When KCu2F5 [Cmmm] is calculated with derived from harmonic phonons (r²SCAN, with PBEsol's Born charges), the harmonic heat capacity per volume at 298 K by r2SCAN is 2.85 MJ/(m³·K).